Calculated properties

neutral Li atom interacting with a neutral As atom in vacuum, lowest of the calculated electronic states by scalar-relativistic r²SCAN → highest occupied orbital eigenvalue ε_H at 1.4 Å -5.30 eV, highest occupied orbital eigenvalue ε_H at 1.5 Å -4.60 eV, highest occupied orbital eigenvalue ε_H at 1.6 Å -4.41 eV, highest occupied orbital eigenvalue ε_H at 1.8 Å -4.10 eV, highest occupied orbital eigenvalue ε_H at 2 Å -4.01 eV
neutral Rh atom interacting with a neutral Au atom in vacuum, lowest of the calculated electronic states by scalar-relativistic r²SCAN → highest occupied orbital eigenvalue ε_H at 0.4 Å -4.30 eV, highest occupied orbital eigenvalue ε_H at 0.45 Å -4.08 eV, highest occupied orbital eigenvalue ε_H at 0.5 Å -4.86 eV, highest occupied orbital eigenvalue ε_H at 0.6 Å -5.67 eV, highest occupied orbital eigenvalue ε_H at 0.7 Å -5.40 eV, highest occupied orbital eigenvalue ε_H at 0.8 Å -5.24 eV
neutral K atom interacting with a neutral Cr atom in vacuum, lowest of the calculated electronic states by scalar-relativistic r²SCAN → highest occupied orbital eigenvalue ε_H at 1.1 Å -3.25 eV, highest occupied orbital eigenvalue ε_H at 1.2 Å -3.12 eV, highest occupied orbital eigenvalue ε_H at 1.3 Å -2.72 eV, highest occupied orbital eigenvalue ε_H at 1.4 Å -2.43 eV, highest occupied orbital eigenvalue ε_H at 1.5 Å -2.87 eV, highest occupied orbital eigenvalue ε_H at 1.6 Å -3.00 eV
neutral Ne atom interacting with a neutral Bi atom in vacuum, lowest of the calculated electronic states by scalar-relativistic r²SCAN → highest occupied orbital eigenvalue ε_H at 3.25 Å -5.45 eV, highest occupied orbital eigenvalue ε_H at 3.5 Å -5.51 eV
neutral Tc atom interacting with a neutral Te atom in vacuum, lowest of the calculated electronic states by scalar-relativistic r²SCAN → highest occupied orbital eigenvalue ε_H at 1.4 Å -4.30 eV, highest occupied orbital eigenvalue ε_H at 1.5 Å -4.38 eV, highest occupied orbital eigenvalue ε_H at 1.6 Å -4.40 eV, highest occupied orbital eigenvalue ε_H at 1.8 Å -4.58 eV, highest occupied orbital eigenvalue ε_H at 2 Å -4.72 eV, highest occupied orbital eigenvalue ε_H at 2.2 Å -4.89 eV
neutral Cu atom interacting with a neutral Tc atom in vacuum, lowest of the calculated electronic states by scalar-relativistic r²SCAN → highest occupied orbital eigenvalue ε_H at 0.3 Å -3.16 eV, highest occupied orbital eigenvalue ε_H at 0.35 Å -4.20 eV, highest occupied orbital eigenvalue ε_H at 0.4 Å -3.96 eV, highest occupied orbital eigenvalue ε_H at 0.45 Å -4.26 eV, highest occupied orbital eigenvalue ε_H at 0.5 Å -4.42 eV, highest occupied orbital eigenvalue ε_H at 0.6 Å -4.64 eV
an isolated pair of neutral Cl and Ir atoms, lowest electronic state found by scalar-relativistic r²SCAN → highest occupied orbital eigenvalue ε_H at 0.3 Å -5.30 eV, highest occupied orbital eigenvalue ε_H at 0.35 Å -6.68 eV, highest occupied orbital eigenvalue ε_H at 0.4 Å -6.56 eV, highest occupied orbital eigenvalue ε_H at 0.45 Å -6.65 eV, highest occupied orbital eigenvalue ε_H at 0.5 Å -6.93 eV, highest occupied orbital eigenvalue ε_H at 0.6 Å -7.08 eV
an isolated pair of neutral Ga and Hg atoms, lowest electronic state found by scalar-relativistic r²SCAN → highest occupied orbital eigenvalue ε_H at 0.35 Å -3.05 eV, highest occupied orbital eigenvalue ε_H at 0.4 Å -4.15 eV, highest occupied orbital eigenvalue ε_H at 0.45 Å -4.22 eV, highest occupied orbital eigenvalue ε_H at 0.5 Å -4.03 eV, highest occupied orbital eigenvalue ε_H at 0.6 Å -4.16 eV, highest occupied orbital eigenvalue ε_H at 0.7 Å -4.61 eV